When VRuAs (Pnma, No. 62) is calculated with DFT-PBEsol, the compression modulus is 207 GPa.
We ran r2SCAN+rVV10 on Rb2CuPd2S4 (Pm, No. 6) and found that its compression modulus is 30 GPa.